Computed values

The etch step (*Si)(*SiH)SiF2 + HF(g) + H2O(g) → (*Si)SiF3 + *SiH2 + H2O(g) (HF breaking the Si-Si chain bond, with H2O as the proton's relay; once the site has reacted with 1 HF) on hydrogen-terminated silicon (110) with one Si-H bond per top-layer atom (A_cell = 1.25 nm²) was studied in transition-state theory on HSE06-D3(BJ)//r2SCAN+rVV10 (remark: r2SCAN+rVV10 missed its lab check on barriers; a lower path may exist), where its log₁₀ of the surface reaction rate constant k (s⁻¹) from the adsorbed state at 25 °C equals -12.4, its log₁₀ of the surface reaction rate constant k (s⁻¹) from the adsorbed state at 250 °C equals -2.4 and its log₁₀ of the surface reaction rate constant k (s⁻¹) from the adsorbed state at 600 °C equals 2.8.
Within transition-state theory on rev-vdW-DF2//r2SCAN+rVV10, the etch step (*O)2SiF2 + HF(g) + HF(g) → (*O)SiF3 + *OH + HF(g) (HF breaking the Si-O back bond, with a second HF as the proton's relay; once the site has reacted with 1 HF) on amorphous SiO2 with an OH coverage of 4.1 nm⁻² (site with one Si atom initially bonded to two F (1.57, 1.58 Å) and two O (1.59, 1.61 Å), 1.45 nm² surface cell) (remark: r2SCAN+rVV10 missed its lab check on barriers; one patch of a glass that a learned potential made; one site of one small amorphous model; the surface is metastable, as it has a lower form) is found to have a log10 k (k in s⁻¹) at 25 °C, starting from the adsorbed state of -8.0, a log10 k (k in s⁻¹) at 250 °C, starting from the adsorbed state of 0.2 and a log10 k (k in s⁻¹) at 600 °C, starting from the adsorbed state of 4.5.